We ran HSE06 on r2SCAN geometries on a Zn atom (bonded to 4 O at 1.94 to 2.12 Å) in amorphous phase of InGaZnO4 (3 K/ps quench) (undefected host, quenched structure no. 1) (remark: such values missed their lab check; a learned potential made the glass) and found that its ⁶⁷Zn quadrupolar coupling constant C_Q is 16.2 MHz.